{"formula": "intermetallic VMo", "case": "(001) thin film, slab thickness ca. 12 Å, Miller indices {100} referred to the underlying cubic lattice", "xc": "HSE06 hybrid DFT", "computed E_gap [eV]": 0.00}
{"formula": "ordered Zr₀.₅Ti₁.₅Ge", "sg": "I4mm", "xc": "HSEsol", "computed E_gap [eV]": 0.00}